Compound & System & Method & Remark & Result \\
\hline
bare rutile-phase TiO₂(110) slab & reaction Ti(HCOO)* + HCOOH(g) → Ti(HCOO)2* + H* (on O) at a top Ti atom (originally bonded to 5 O), 1.15 nm² surface cell & HSE06-D3(BJ)//r2SCAN+rVV10 & not checked against measurements; a state may be metastable; sensitive to the slab's thickness & reaction energy of the ligand's uptake -0.64 eV \\
SiH(NMe2)3 adsorbed on 4H-SiC(0001), with one OH on each top Si atom & coverage 1.02 per nm², intact & HSE06-D3//r2SCAN+rVV10 & not checked against measurements; an idealized termination & electronic adsorption energy ΔE_ads, exothermic negative -0.61 eV \\